First-principles data

| crystal | space group | theory | remark | energy of mixing ΔE_mix (reference states: Ti2CoPd and Ti2NiPd, both in space group P4/mmm) [meV atom⁻¹] |
|---|---|---|---|---|
| Ti6CoNi2Pd3 | Cmmm, no. 65 | DFT-PBEsol | doubtful: the cell and its end members may not have kept one structure | 2.559 |